r2SCAN+rVV10 predicts that a free-standing (100) slab of antipolar orthorhombic (Pbca) Hf0.5Zr0.5O2 with 2 cation layers (indexed on a 10.0 × 5.2 × 5.1 Å cell, Hf and Zr in alternate planes, bare) (remark: not checked against measurements) has a longitudinal surface stress along the 5.06 Å edge of the surface cell (negative if compressive) of -3.77 N/m, a surface stress τ transverse to the 5.06 Å unit-cell edge (τ > 0 tensile) of -0.19 N/m and a magnitude of the surface shear stress along the 5.06 Å cell edge of 0.00 N/m.
transition-state theory on PBE0-D3(BJ) on r2SCAN+rVV10 geometries gives one Ne atom in densified form of amorphous SiO2 (remark: not checked against measurements; the glass is a bond-switching model; uncertain by an order of magnitude or more; a real film may be far more permeable) a lg P at 25 °C (permeability P in mol/(m·s·Pa), dilute permeant, median over 5 cells) of -30.9, a lg P at 200 °C (permeability P in mol/(m·s·Pa), dilute permeant, median over 5 cells) of -24.7, a lg P at 400 °C (permeability P in mol/(m·s·Pa), dilute permeant, median over 5 cells) of -21.5 and a lg P at 900 °C (permeability P in mol/(m·s·Pa), dilute permeant, median over 5 cells) of -18.2.
r2SCAN+rVV10 predicts that a free-standing (100) film of 6 cation layers cut from non-polar orthorhombic (Pbcn) HfO2 (indexed on a 4.9 × 5.7 × 5.2 Å cell, at +1.5% biaxial strain, bare) (remark: not checked against measurements; the k-mesh can miss a band edge) has an electron affinity from the bulk CBM, averaged over both surfaces of 2.97 eV.
PBEsol ΔSCF on r2SCAN+rVV10 geometries predicts that a Cl atom (in Cl4Mo; bonded to Mo, and to 3 Mo of the surface; one of 2 alike) of the adsorbed product of the step MoCl5 → MoCl4* + Cl* on Mo(110) (clean surface) (coverage 0.89 per nm²) (remark: not checked against measurements; the product may have lower forms) has a Cl 2p3/2 core-electron binding energy shift (ΔCEBE) relative to Cl bound to H in an isolated HCl molecule once the adsorbate-free substrate's work function is added of -3.14 eV.
PBE0-D3(BJ)/SMD//B3LYP-D4 gives the aqueous cleavage of the Ge-Ge bond of GeH(GeH3)F-GeH3 (a cluster model of germanium) by HF (3 further explicit waters, etchant at 1 mol/L, associative path) (remark: this method missed its lab check; in ωB97M-V/SMD it lies below a neighboring minimum, so is no barrier from that side) a ΔG‡(TS1) relative to separated reactants (Ge–F formation + 2 H transfers, 25 °C) of 42.0 kJ/mol, a free energy of the second transition state (Ge–Ge bond breaking) with respect to the isolated reactants at 25 °C of 145.8 kJ/mol and a G(TS3, 2 H transfers) − ΣG(isolated reactants) at 25 °C of 141.2 kJ/mol.
r2SCAN predicts that hydrogen interstitial (H_i) in low-density amorphous InGaZnO4, density 5.24 g/cc (168-atom sample no. 7) (remark: a learned potential made the glass; not checked against measurements) has a ⟨E⟩ over all O sites minus E of the most stable configuration found, charge state +1 of 0.88 eV and a σ_E over all O sites, q = +1 of 0.44 eV.
B2GP-PLYP-D3(BJ)//ωB97X-D3(BJ) gives the gas-phase dissociative electron attachment e⁻ + Si(OH)3(OEt) → Si(OH)2(OEt)⁻ + OH (remark: not checked against measurements) a reaction threshold energy from thermochemistry at 0 K of 4.54 eV.
r2SCAN predicts that wurtzite GaN with La on 8.33% of the cation sites ((0001) film at +3% biaxial strain, one quasi-random Ga44La4N48 cell, lowest unconstrained path found for polarization reversal in 48 formula units) (remark: not checked against measurements) has a switching barrier E_b of 72.4 meV per formula unit.
PBEsol gives a Cu interstitial (Cu_i) in monoclinic CuAl (C2/m) (cell with β = 125°) (remark: the same calculation in r2SCAN missed its lab check on diffusion in compounds; the path runs obliquely to this direction) a migration energy along a of 1.56 eV, a Q_a (E_f + E_m), stoichiometric crystal at 300 °C of 2.10 eV, an E_m along c of 1.56 eV and an activation energy for diffusion along c (formation + migration), stoichiometric crystal at 300 °C of 2.10 eV.
r2SCAN predicts that an O atom (bonded to 3 In at 2.08 to 2.21 Å) in amorphous indium gallium oxide with an atomic In:Ga ratio of 3:1 (defect-free, quenched sample 2) (remark: such values missed their lab check; a learned potential made the glass) has a ¹⁷O C_Q of 5.08 MHz and a η_Q of 0.14.
r2SCAN predicts that a Ga atom (with a share of the trapped electrons; neighbours O at 1.91, 1.93 and 1.95 Å; nearest metal Ga at 2.45 Å; 1.14 Å from the defect) at an O vacancy holding one H (charge -1; as H on metal; the missing O was bonded to 3 Ga; nearest metals Ga at 1.1 Å, Ga at 1.6 Å, Ga at 2.5 Å, Ga at 3.1 Å and Ga at 3.4 Å) in amorphous Ga2O3 (remark: not checked against measurements; a learned potential made the glass; metals trap two of the electrons, and in HSE06 such forms are almost never as stable as charge +1; without the cell's charged background, about 0.2 eV higher per unit of positive charge; with the core hole its sign may differ) has an initial-state Ga 1s core-level shift (CLS) from the mean Ga binding energy in the defect-free film of 0.29 eV and a ΔE_B(Ga 1s, initial state) with respect to the same site in the defect-free cell of 0.32 eV.
r2SCAN+rVV10 gives Pca2_1 Hf0.5Zr0.5O2:(Y,Ti) with 12.5% Y and 6.25% Ti on the cation sublattice and 3.12% charge-compensating V_O on the O sublattice (stress-free, one quasi-random Hf13Zr13Y4Ti2O62 cell, lowest unconstrained path found for polarization reversal in 32 formula units) (remark: not checked against measurements) a switching barrier E_b of 57.5 meV per formula unit.
RPBE//r2SCAN+rVV10 gives the etch step *RhF3 + *F → RhF4(g) (the Rh is an adatom, and takes F from the terrace) on Rh(111) bearing 4.0 terrace F per nm² (0.99 nm² cell) (remark: not checked against measurements; a higher saddle may lie on the way; its electronic state is in doubt; r2SCAN+rVV10's magnetism here may be an artefact; the open-shell product is less sure) an overall activation barrier including product desorption (maximum energy increase from any state to a subsequent one) of 2.11 eV.
HSE06-D3(BJ)//r2SCAN+rVV10 gives the ligand transfer F* + Al(CH3)3 → CH3* + AlF(CH3)2, which hands CH3 to a top Zn atom (originally bonded to 5 F) on ZnF2(110) (1.65 nm² cell) (remark: not checked against measurements) an adsorption energy of the reactant in the initial state, negative when bound of -1.57 eV and a ΔE (separated reactants → separated products) of 0.13 eV.
PBE0-D3(BJ)/SMD//B3LYP-D4 predicts that the aqueous cleavage of the Si-O bond of Si(CH3)2F-OSiH3 (a cluster model of a low-k organosilicate) by acid hydrolysis with H3O⁺ (3 further explicit waters, etchant at 1 mol/L, associative path) (remark: this method missed its lab check; probably too high, as the hydronium must stay beside the bond) has a complexation free energy at 25 °C (reactant complex minus separated reactants) of 30.8 kJ/mol, a ΔG‡(TS1) relative to separated reactants (Si–O formation + 2 H transfers, 25 °C) of 99.4 kJ/mol and a free energy of the product complex with respect to the isolated reactants at 25 °C of 48.2 kJ/mol.
RPBE//rev-vdW-DF2 predicts that the reaction Ir(EtCp)(cod)* → Ir(cyclo[CCH2CH2CHCHCH2CH2CH])(EtCp)* + H* on Ir(111) precovered with 1.2 (EtCp) per nm² (1.61 nm² cell, cod: 1,5-cyclooctadiene) (remark: the reactant is unbound in this method, so this means little) has an activation energy from the adsorbed reactant of 1.02 eV.
r2SCAN + spin-orbit coupling + Boltzmann transport with a constant relaxation time predicts that orthorhombic Ca2Pt2Cd (Immm) (r2SCAN structure, axes a < b < c) (remark: the same calculation in r2SCAN missed its lab check on Hall coefficients for a constant mean free path) has an ordinary Hall coefficient R_0 at 295 K in a weak field parallel to a (negative for electron-like carriers) of -1.50 ×10⁻¹⁰ m³/C, a 295 K ordinary Hall coeff. (low field, B along b, − for electrons, + for holes) of -1.70 ×10⁻¹⁰ m³/C, a low-field ordinary Hall coefficient R_H at 295 K for B ∥ c of -2.05 ×10⁻¹⁰ m³/C and a direction-averaged ordinary low-field Hall coefficient R_H at 295 K (negative for electrons) of -1.75 ×10⁻¹⁰ m³/C.
r2SCAN on r2SCAN+rVV10 geometries predicts that intact adsorbed SiH2 on Si(100)-(2×1):H with H–Si–Si–H dimers (coverage 0.85 per nm²) (remark: at best metastable, as a reacted form is lower) has a vacuum level with the adsorbate relative to that of the adsorbate-free surface of 0.24 eV.
HISS predicts that a-InGaZnO (In:Ga:Zn = 2:1:1) with one O atom replaced by F (at an O site originally bonded to Ga at 1.79 Å, Zn at 1.93 Å, In at 2.08 Å) (remark: a learned potential made the glass; not checked against measurements; one site in one model) has a (+/-) CTL below the CBM of -1.09 eV.
PBEsol on r2SCAN geometries gives Si in an interstitial position (Si_i) in hexagonal Ti2AlN (P63/mmc) (remark: not checked against measurements) a dissolution energy of Si, referenced to bulk Si of 1.36 eV.
RPBE on r2SCAN+rVV10 geometries predicts that one Mo atom on free-standing monolayer 1H-WSe2 with one W vacancy (remark: not checked against measurements; leaving the opening costs more) has a ΔE‡ for passage through the sheet from the most stable site of 7.97 eV.
LAK on r2SCAN geometries predicts that an O atom (bonded to 4 Zn at 1.89 to 2.08 Å) in amorphous indium zinc oxide with an atomic In:Zn ratio of 1:3 (defect-free, quenched sample 2) (remark: such values missed their lab check; a learned potential made the glass) has a ¹⁷O C_Q of -1.81 MHz.
DD-PBE0 on HSE06 geometries predicts that an As atom occupying an O lattice site (As_O) in monoclinic zirconium(IV) oxide (P21/c) (charge +2, spin 1/2, on the O site with 3 Zr at a mean 2.09 Å, about C1 symmetry, nucleus: O with 4 Zr at 2.14 to 2.31 Å, 2.81 Å from the atom with the most spin) (remark: this charge is never the stable one) has a ¹⁷O A_iso of -17.5 MHz, an anisotropic ¹⁷O hyperfine coupling constant b (A∥ = a + 2b) of -6.16 MHz, a ¹⁷O nuclear quadrupole coupling e²Qq/h of 0.67 MHz and a spin-up minus spin-down electron count in the atom's Voronoi cell of 0.046 electrons.
r2SCAN predicts that Na in an interstitial site at the coherent twin boundary with (111) twin plane in cubic boron nitride (F-43m) (a rotation twin, charge +1) has a Bader charge of Na at the lowest-energy site in the fault of 0.76 e, a shortest interatomic distance from Na at its lowest-energy position in the fault of 1.825 angstrom, a Bader charge on Na in the bulk-like region far from the fault of 0.75 e and a distance between Na and its closest neighboring atom, far from the fault of 1.786 angstrom.